{"formula": "initially bare TiN(100), then modified (N replaced by O: 1.4 per nm²)", "case": "recoil ejection of TiO from the surface, kick along the outward normal to the group TiO as a whole with ligands that it shared with its neighbours, which has 4 Ti-N and 4 O-Ti bonds to the surface and whose Ti lies 0.20 Å below the highest atom, 0.71 nm² cell at 0 K", "xc": "r²SCAN+rVV10 on r²SCAN geometries", "remark": "not checked against measurements", "E_removal (neutral TiO to infinite separation, unrelaxed) [eV]": 12.90}
{"formula": "(100) face of Si0.5Ge0.5 with a dimer reconstruction of 2×1 periodicity and one chemisorbed chlorine per dimer atom", "case": "recoil ejection of Cl from the surface, Cl knocked outward at 0° to the surface normal, no atom higher, 1 Cl-Ge bond to the substrate, 1.22 nm² supercell at 0 K", "xc": "RPBE on r²SCAN geometries", "remark": "not checked against measurements", "unrelaxed removal energy of neutral Cl (all atoms fixed) [eV]": 3.27}
{"formula": "(111)-oriented Si slab with one Si-H bond per top atom, to which 2.6 HF per nm² is then added", "case": "recoil ejection of H from the surface, momentum imparted along the outward normal to H lying 1.44 Å below the uppermost atom and held to the surface by 1 H-Si bond, 1.15 nm² surface cell at 0 K", "xc": "HSE06 on r²SCAN geometries", "remark": "the same calculation in r2SCAN missed its lab check on differences between elements' cohesive energies", "unrelaxed removal energy of neutral H (all atoms fixed) [eV]": 3.62}
{"formula": "initially clean Cu(111) with 1.5 F atoms added per nm²", "case": "recoil ejection of F from the surface, 0.66 nm² slab at 0 K, outermost F launched along the outward normal, 3 bonds to substrate Cu", "xc": "RPBE on r²SCAN geometries", "remark": "the same calculation in r2SCAN missed its lab check on differences between elements' cohesive energies", "unrelaxed removal energy of neutral F (all atoms fixed) [eV]": 3.68}
{"formula": "(0001) surface of β-Si3N4 bearing 6.0 NH2 and 6.0 NH per nm²", "case": "recoil ejection of H from the surface, H knocked outward at 0° to the surface normal, no atom higher, 1 H-N bond to the substrate, 1.50 nm² supercell at 0 K", "xc": "r²SCAN+rVV10 on r²SCAN geometries", "remark": "not checked against measurements", "unrelaxed removal energy of neutral H (all atoms fixed) [eV]": 4.92}
{"formula": "amorphous SiO2 with 2.1 OSiMe3 and 2.1 OH per nm²", "case": "recoil ejection of H from the surface, H knocked outward at 0° to the surface normal, no atom higher, 1 H-C bond to the substrate, 1.45 nm² supercell at 0 K", "xc": "r²SCAN+rVV10 on r²SCAN geometries", "remark": "not checked against measurements; a learned potential made the glass", "unrelaxed removal energy of neutral H (all atoms fixed) [eV]": 4.81}
{"formula": "clean In0.5Ga0.5As(110) surface", "case": "recoil ejection of As from the surface, kick along the outward normal to the As atom, which has 2 As-In and 1 As-Ga bonds to the surface and is outermost, 1.46 nm² cell at 0 K", "xc": "r2SCAN", "remark": "not checked against measurements", "unrelaxed removal energy of neutral As (all atoms fixed) [eV]": 5.22}
{"formula": "fluorinated monoclinic HfO2(001), with 7.6 bridging F per nm²", "case": "recoil ejection of HfF from the surface, kick along the outward normal to the group HfF as a whole with ligands that it shared with its neighbours, which has 4 Hf-O, 1 Hf-F and 1 F-Hf bonds to the surface and whose Hf lies 1.13 Å below the highest atom, 1.06 nm² cell at 0 K", "xc": "PBEsol on r²SCAN geometries", "remark": "not checked against measurements", "E_removal (neutral HfF to infinite separation, unrelaxed) [eV]": 20.73}